First-principles data

At the PET-OMat-S (machine-learned potential) level, FeCo4 in Immm, no. 71 shows a polycrystalline shear modulus in the Voigt-Reuss-Hill approximation of 76.41 GPa and a polycrystalline Young's modulus (Hill) of 200.2 GPa.
At the PET-OMat-S (machine-learned potential) level, ordered Sn0.5Si1.5GeC in R3m, no. 160 shows a polycrystalline shear modulus in the Voigt-Reuss-Hill approximation of 42.76 GPa, a polycrystalline Young's modulus (Hill) of 111.2 GPa, a C11 of 154.6 GPa, a C12 of 56.99 GPa, a C13 of 52.41 GPa and a C33 of 208.8 GPa.
At the MACE-MPA-0 (machine-learned potential) level, ordered In0.8Ga0.2Sb in R3m, no. 160 shows a polycrystalline shear modulus in the Voigt-Reuss-Hill approximation of 18.22 GPa, a polycrystalline Young's modulus (Hill) of 47.77 GPa, a C11 of 71.91 GPa, a C12 of 29.28 GPa, a C13 of 24.15 GPa and a C33 of 79.57 GPa.
According to rigid-ion Morse (force field), Zn2Ni2TiSiO8 in Imm2, no. 44 has a polycrystalline shear modulus in the Voigt-Reuss-Hill approximation of 86.17 GPa, a polycrystalline Young's modulus (Hill) of 222.5 GPa, a maximum zone-centre phonon frequency ω_max of the modelled cell of 880.7 cm-1, a mixing enthalpy with respect to F-43m Ni4TiSiO8 and F-43m Zn4TiSiO8 of 0.036 meV per atom, a νH of 0.291 and a polycrystalline P-wave velocity of 7.388 km/s.
According to PET-OMat-S+D3(BJ) (machine-learned potential), zinc germanium nitride (ZnGeN2) in R3m, no. 160 has a polycrystalline shear modulus in the Voigt-Reuss-Hill approximation of 79.05 GPa, a polycrystalline Young's modulus (Hill) of 201.5 GPa, a C11 of 274.6 GPa, a C12 of 99.52 GPa, a C13 of 72.65 GPa and a C33 of 301.4 GPa.
According to SevenNet-l3i5 (machine-learned potential), ordered Cd0.5Zn0.5Se0.25Te0.75 in R3m, no. 160 has a polycrystalline shear modulus in the Voigt-Reuss-Hill approximation of 15.43 GPa, a polycrystalline Young's modulus (Hill) of 41.10 GPa, a C11 of 65.66 GPa, a C12 of 29.91 GPa, a C13 of 25.64 GPa and a C33 of 72.48 GPa.
According to DFT (PBEsol), HfZr2Si3N8 in Pm, no. 6 has a polycrystalline shear modulus in the Voigt-Reuss-Hill approximation of 39.40 GPa, a polycrystalline Young's modulus (Hill) of 106.1 GPa, a maximum zone-centre phonon frequency ω_max of the modelled cell of 946.6 cm-1, a νH of 0.346, a polycrystalline P-wave velocity of 5.757 km/s and a S-wave velocity of the polycrystalline material of 2.791 km/s.
According to PET-OMat-S+D3(BJ) (machine-learned potential), ordered Mg0.5Zn0.5Te0.125Se0.875 in Pm, no. 6 has a polycrystalline shear modulus in the Voigt-Reuss-Hill approximation of 18.44 GPa, a polycrystalline Young's modulus (Hill) of 49.49 GPa, a maximum zone-centre phonon frequency ω_max of the modelled cell of 334.2 cm-1 and a mixing enthalpy with respect to P3m1 MgZnSe2 and P3m1 MgZnTe2 of 21.37 meV per atom.